Computed values

Within HSE06+D3(BJ), bismuth on the selenium site (next to 3 Zr) in ZrPtSe2Te2 [P3m1] (on 1 of 8 sublattice sites) is found to have a density of states N(E) averaged over approximately E_F ± 0.4 eV of 0.174 states/eV per atom.
Within r2SCAN, platinum on the palladium site (next to 12 Pd) in FePd7 [Fmmm] (on 1 of 28 sublattice sites) is found to have a lattice parameter a of 5.510 Å, a cell parameter along the b axis of 5.512 Å, a lattice parameter c of 15.46 Å, an average bond length at the dopant site (12 nearest neighbors) of 2.778 Å and an atomic volume change ΔΩ/Ω_0 of 0.042 %.
Within r2SCAN, gallium on the silicon site (site 4 of 8) in Si8CGe7 [Pm] (doped with 12.5% gallium) is found to have a lattice parameter a of 6.663 Å, a cell parameter along the b axis of 3.785 Å, a lattice parameter c of 12.81 Å, an average bond length at the dopant site (4 nearest neighbors) of 2.450 Å and an atomic volume change ΔΩ/Ω_0 of 0.699 %.
Within r2SCAN+D3(BJ)+SOC, Bi3InSb2Te9 [Cm] (remark: doubtful: it includes the strain energy of another functional's geometry) is found to have a formation enthalpy of -0.20 eV/atom.